r2SCAN predicts that Hf3Zr2VN6 (space group P3m1) (-1% biaxial strain in the (0001) plane) has a DOS within ~0.4 eV of E_F of 0.385 states/eV per atom, an E_strain of 4.074 meV/atom and a mean in-plane stress σ_∥ (positive = tensile) of -6.040 GPa.
r2SCAN predicts that SnCd5Se3TeS2 (space group Cm) (+3% shear strain between [010] and [100]) has a DOS within ~0.4 eV of E_F of 0.061 states/eV per atom, an E_strain of 2.065 meV/atom and a τ_shear of 0.907 GPa.
HSE06 predicts that orthorhombic InCr5V6 (space group No. 71) (remark: doubtful: the average over energy may be far from the value at the Fermi level itself, and can even change the other way) has a DOS within ~0.4 eV of E_F of 0.606 states/eV per atom.
HSE06+D3(BJ) predicts that NbW2S8 (space group P-3m1) has a DOS within ~0.4 eV of E_F of 0.246 states/eV per atom.
N12 predicts that monoclinic In8Al2N8BiSb (space group No. 6) has a DOS within ~0.4 eV of E_F of 0.152 states/eV per atom.
r²SCAN-L gives orthorhombic NbTaAuSb3 (space group No. 24) a DOS within ~0.4 eV of E_F of 0.538 states/eV per atom.
optB86b-vdW predicts that monoclinic Ag3Au8 (space group No. 12) has a DOS within ~0.4 eV of E_F of 0.272 states/eV per atom.
HSE06 gives hexagonal TiCo6Si4 (space group No. 187) (pressure: 8 GPa) a DOS within ~0.4 eV of E_F of 0.322 states/eV per atom.
PBEsol gives hexagonal Fe6MnGe6 (space group No. 191) (+2% strain along [11-20], no Poisson relaxation) a DOS within ~0.4 eV of E_F of 0.911 states/eV per atom, a spin polarization ratio near the Fermi energy of -49.60 %, a largest on-site spin moment of 3.608 μ_B, an E_strain of 4.355 meV/atom and a uniaxial normal stress (compression negative) of 5.239 GPa.
TASK gives tetragonal chromium nitride (CrN) (space group No. 139) (-3% strain along [100], no Poisson relaxation) a DOS within ~0.4 eV of E_F of 0.286 states/eV per atom and a largest on-site spin moment of 2.735 μ_B. In experiments on unstrained CrN (phase not stated), the ordered moment is 2.4 μB (for Cr, 77 K).
BEEF-vdW predicts that Y2Zn17 (space group R-3m) (+2.4% biaxial strain in the (0001) plane, other dimensions held) has a DOS within ~0.4 eV of E_F of 0.285 states/eV per atom, an E_strain of 9.500 meV/atom and a mean in-plane stress σ_∥ (positive = tensile) of 3.897 GPa.
LDA gives tetragonal AlMn2Si (space group No. 139) (spin polarisation off) a DOS within ~0.4 eV of E_F of 1.453 states/eV per atom.